## amorphous In-Ga-Zn oxide (In:Ga:Zn = 2:1:2), Zn atom (bonded to 4 O; 3.17 Å from the defect) at interstitial H (charge -1; as a hydroxyl; nearest metals Zn at 2.6 Å, Zn at 2.7 Å, In at 2.7 Å, Ga at 3.0 Å and Zn at 3.2 Å)
DFT-r2SCAN results
remark: not checked against measurements; a learned potential made the glass; it may ionize in a larger cell; metals trap two of the electrons, and in HSE06 such forms are almost never as stable as charge +1; includes a lasting rearrangement of the glass; without the cell's charged background, about 0.2 eV higher per unit of positive charge; with the core hole its sign may differ
initial-state contribution to the Zn 1s binding energy shift from the average over Zn atoms in the defect-free film: -0.10 eV
initial-state Zn 1s core-level binding energy shift relative to the same atom in the defect-free structure: 0.12 eV

## Ga-Zn-O in the amorphous phase (Ga:Zn at. ratio 1:1), Zn atom (bonded to 4 O; 2.86 Å from the defect) at an O vacancy holding two H (charge 0; as two H on metals; the missing O was bonded to 2 Ga and 1 Zn; nearest metals Ga at 1.7 Å, Ga at 2.0 Å, Zn at 2.4 Å, Zn at 3.0 Å and Zn at 3.3 Å)
DFT-r2SCAN results
remark: not checked against measurements; a learned potential made the glass; with the core hole its sign may differ
initial-state contribution to the Zn 1s binding energy shift from the average over Zn atoms in the defect-free film: -0.17 eV
initial-state Zn 1s core-level binding energy shift relative to the same atom in the defect-free structure: -0.07 eV